Simulation summary

InLiO in P4/mmm
functional: DFT (PBE)
formation energy: -1.15 eV atom⁻¹

(001) PdP2 surface in C2/c, d_slab = 9.9 Å
functional: hybrid DFT (HSE06)
calculated band-gap energy: 0.00 eV
measured: bulk PdP2 (C2/c): band gap = 0.65 eV

(110) Cs2ScInF6 surface in Fm-3m, d_slab = 10.0 Å
functional: DFT (PBE)
surface energy: 0.17 J/m2

InBF4 in Pnma, neutral F vacancy (site 2 of 3), 24-atom cell
functional: revTPSS
cell spin magnetic moment: 1 μ_B
maximum atom-resolved spin moment: 0.209 μ_B